Calculated properties

| crystal | space group | functional | remark | result |
|---|---|---|---|---|
| VTe2/single-layer SnS junction | - | r2SCAN+rVV10 | - | unrelaxed work of separation W_sep 0.343 J/m^2; monolayer–substrate separation 3.37 Å; WF of the contact 4.82 eV; change in vacuum level upon adsorption of the 2D material -0.151 eV |
| Al3Sc(111)/Al-terminated 211 MAX-structured Ta2AlC(0001) stack | - | r2SCAN+rVV10 | - | interfacial work of separation 2.64 J/m^2; effective work of adhesion min(W_sep, 2γ_metal) 2.64 J/m^2; contact angle θ 40.5 degrees; equilibrium interfacial distance d_0 2.42 Å |
| ScGe/Ge(110) Schottky contact | - | r²SCAN | - | interface energy 0.750 J/m^2 |
| P63/mmc YSF(0001)/Immm K2PtS2(011) interface | - | r2SCAN+rVV10 with HSE06 band edges | - | band offset VBM(YSF) − VBM(K2PtS2) -2.17 eV; band offset CBM(YSF) − CBM(K2PtS2) -1.04 eV |
| Fm-3m PbS(110)/R-3c LaAlO3(11-20) interface | - | r2SCAN+rVV10 with HSE06 band edges | - | band offset VBM(PbS) − VBM(LaAlO3) 2.45 eV; band offset CBM(PbS) − CBM(LaAlO3) -2.35 eV |
| NiGe/CdSe(000-1) Schottky contact | - | r2SCAN with HSE06 band edges | this method failed a lab check: a barrier's change between two contacts on one III–V crystal; this method failed a lab check: a barrier's change between two nitrides or other such compounds on Si or Ge | φ_Bn 0.158 eV; φ_Bp 1.26 eV |
| interface of SrHf0.5Ti0.5O3 with LaScO3, coherently strained to (001)-oriented BaSn0.5Ge0.5O3 | - | a dielectric-dependent hybrid + spin-orbit coupling | this method failed a lab check: barrier for electrons | band offset CBM(LaScO3) − CBM(SrHf0.5Ti0.5O3) 1.64 eV |
| orthorhombic Mg3O7Sn2 | Cmc21 | r²SCAN | - | volume 11 Å3/atom |
| ZrNCl on PbI2 | - | HSE06 with r2SCAN's spin-orbit shift | - | calculated band gap E_g of PbI2 2.54 eV; calculated band gap E_g of ZrNCl 2.88 eV |
| Cc BiScO3(010) covered by R32 Ni3S2(01-12) | - | r2SCAN+rVV10 | this method failed a lab check: work of separation | interfacial work of separation 0.958 J/m^2 |
| P4/nmm WO3(001) covered by R-3m Bi2GeTe4(0001) | - | r2SCAN+rVV10 | - | interfacial work of separation 0.233 J/m^2; shortest interfacial contact distance 3.06 Å; interfacial dipole shift -1.31 eV |
| interface of InGaAs (In content 43.75%) with Al0.1875Ga0.8125As0.3125P0.6875, coherently strained to (001)-oriented GaAs | - | HSE06 + spin-orbit coupling | - | band offset CBM(Al0.1875Ga0.8125As0.3125P0.6875) − CBM(In0.4375Ga0.5625As) 0.481 eV; band offset VBM(In0.4375Ga0.5625As) − VBM(Al0.1875Ga0.8125As0.3125P0.6875) 0.463 eV; calculated band gap E_g of In0.4375Ga0.5625As 0.784 eV; calculated band gap E_g of Al0.1875Ga0.8125As0.3125P0.6875 1.73 eV |